* MoN [P63/mmc], La substituting for Mo (site 1 of 2), 1 in 16: DFT-PBEsol (remark: doubtful) energy of substitution 1.22 eV
* Cd₃Zn₅S₄Te₄ [No. 156], Sb on the Te site (Sb_{Te}) (site 4 of 4), 1 out of 12: DFT-PBEsol energy of substitution 1.18 eV
* rutile SnO2 [P42/mnm], Mo substituting for Sn, 1 in 8: mBEEF (remark: doubtful: it includes the strain energy of another functional's geometry) energy of substitution -0.06 eV
* Ag-In compound Ag₂In₅ [No. 139], Ge on the In site (Ge_{In}) (site 2 of 3), 1 out of 25: DFT-HSE06 energy of substitution 0.53 eV
* Ta5Nb3C2N2 [P3m1], Hf substituting for Nb (site 1 of 3), 1 in 12: r2SCAN-L (remark: doubtful: it includes the strain energy of another functional's geometry) energy of substitution -0.38 eV
* Cs₂Hg₃I₈ (cesium mercury iodide) [No. 1], Tl on the Cs site (Tl_{Cs}), 1 out of 4: DFT-HSE06 (remark: doubtful: it includes the strain energy of another functional's geometry) energy of substitution 2.11 eV
* HfWSi (hafnium tungsten silicide) [No. 62], C on the Si site (C_{Si}), 1 out of 8: SCAN+rVV10 (remark: doubtful: it includes the strain energy of another functional's geometry) energy of substitution 2.11 eV
* Sr₄SbTe₃ [No. 221], Bi on the Sb site (Bi_{Sb}), 1 out of 4: r2SCAN+rVV10 energy of substitution 0.25 eV
* BiSbAs₂ [No. 160], Mg on the Sb site (Mg_{Sb}), 1 out of 7: DFT-r2SCAN (remark: doubtful: it includes the strain energy of another functional's geometry) energy of substitution -0.77 eV
* Ba-Cu-Ga compound BaCu₂Ga₅ [No. 71], Ni on the Cu site (Ni_{Cu}), 1 out of 8: DFT-r2SCAN energy of substitution -0.60 eV
* TiIrSi (titanium iridium silicide) [No. 62], W on the Ti site (W_{Ti}), 1 out of 8: PET-OMat-S (machine-learned potential) energy of substitution 1.66 eV
* YSc₄InN₆ (yttrium scandium indium nitride) [No. 156], Zr on the Sc site (Zr_{Sc}) (site 3 of 4), 1 out of 12: DFT-r2SCAN energy of substitution -0.11 eV